Computed values

intermetallic PtAg₂ (P3̄m1) / LDA (remark: doubtful: it includes the strain energy of another functional's geometry) / ΔH_f -0.01 eV atom⁻¹
InB₃N₄ (P3m1), (112̄0) face, 6.9 Å thin film / r2SCAN+SOC / EA 4.47 eV
intermetallic Sc₂NiGa, (110) film, roughly 9 angstroms thick, using the ordered phase's crystallographic axes / r2SCAN / work function φ 3.75 eV
intermetallic MnAl (Pmma), (100) face, 14.9 Å thin film / PBEsol / nearest-neighbor distance averaged over all atoms 2.562 Å / separation of the film's two opposite outermost atomic planes 13.04 Å / minimum distance between any two atoms 2.549 Å
intermetallic Zr₅RuCo₄ (P4/mmm), (110) face, 4.5 Å thin film / r2SCAN+rVV10 / work function φ 3.92 eV
LiAuH2 (R-3m), (10-10) surface, 9.1 Å film / PBEsol / ionization potential 4.10 eV
SnGe₂ (tin germanide) (I4₁/amd), (001) face, slab thickness 4.5 Å, H-passivated / HSE06 / ionization potential 5.60 eV
Fe4Ni5, (100) film, about 11 Å thick ({110} on the underlying cubic axes), with Co for the outermost Fe / PBEsol / nearest-neighbor distance averaged over all atoms 2.400 Å / separation of the outermost nuclei along the surface normal 9.823 Å / separation between a replacement atom and the closest atom in the rest of the thin film 2.363 Å
YSc₃In₂N₆ (yttrium scandium indium nitride) (C2) / DD-RSH-CAM / calculated max. energy gap near E_F 2.875 eV / calculated electronic gap between occupied and empty levels 2.875 eV
intermetallic CaPd₄Ga₆ (P6̄m2), Al(Ga) (11-fold site), 8.33% Al doping / PBEsol / mean density of states in a window of roughly ±0.4 eV centred on E_F 0.348 states/eV per atom
Ag₂SnSTe₂ (Cmc2₁), (100) face, 6.6 Å thin film / PBEsol / EA 4.44 eV
intermetallic Zr₂PdNi₃Al₂ (P3m1), neutral V(Zr) (next to 6 Al, 7 Ni and 1 Pd), 32-atom simulation cell / optB88-vdW / mean density of states in a window of roughly ±0.4 eV centred on E_F 0.639 states/eV per atom